DFT results

GW (G₀W₀@r²SCAN) run on MnCl2·2H2O (C2/m) finished: theoretical lowest direct bandgap = 6.47 eV, theoretical band-gap energy (incl. SOC) = 6.42 eV, Z_VBM = 0.79, quasi-particle pole strength at the conduction band bottom = 0.85
r2SCAN meta-GGA run on ScMgHf (P4/nmm) finished: real part of the relative permittivity at 633 nm = -9.0, absorptive part ε_2 of the complex permittivity for 633 nm light = 21
r2SCAN meta-GGA run on La2Pt7Ga12 (P-6) finished: C11 = 177 GPa, C12 = 91.0 GPa, C13 = 96.1 GPa, C33 = 210 GPa, C44 = 35.9 GPa
r2SCAN meta-GGA run on Mg6Rh2Ag (P4_2/mnm) finished: theoretical electronic band gap = 0.0 eV
r2SCAN meta-GGA run on K3ScCr2S6 (C2/m) finished: magnetic moment on the chromium atom = 2.83 Bohr magnetons
r2SCAN meta-GGA run on Na4Cd3PaO8 (R-3m) finished: average volume per atom = 13 Å³/atom
r2SCAN meta-GGA run on Nb4Pt5Sn5 (I-4) finished: conduction-band density-of-states effective mass = 1.3 m₀, conduction band effective density of states N_c at 300 K = 3.8e+19 per cm³, energy separation to the next conduction band = 0.22 eV, effective mass of holes = 2.0 m₀, density-of-states mass m_d* for holes = 5.8 m₀, effective density of states in the valence band at 300 K = 3.5e+20 per cm³
r²SCAN+U run on Na2CuCdF6 (P2_1/c) finished: ΔE_f = -2.5 eV atom⁻¹